Calculated properties

Crystal & Space group & Case & Theory & Result \\
\hline
Sr4P6ON12 & I-43m & ion: Cu, by: interstitial, directions: 1 & r2SCAN (on a learned potential's structures, which DFT didn't relax again where its forces were small, with any size correction from that potential's own relaxations) & E_m(Cu_i) 2.46 eV \\
silicon nitride imide (Si2N3H) & No. 36 & (111) face & r2SCAN+rVV10 & surface energy σ 2.28 J m-2 \\